r2SCAN+rVV10 predicts that Li2SnGeS4 (space group I-42m) has an electron DOS mass of 1.82 m0, a m*_e along the lightest axis of 0.30 m0, an effective electron mass m_n* in the direction of largest mass of 0.78 m0, an energy of the next band above the CBM at the same k-point, relative to the CBM of 0.68 eV, a m*_DOS,h of 2.01 m0 and a m_h* along the lightest direction of 0.59 m0. anisotropic Eliashberg theory in r2SCAN gives CaSiH (space group R-3m) an anisotropic Migdal–Eliashberg critical temperature T_c calculated with r²SCAN of 0.0 K.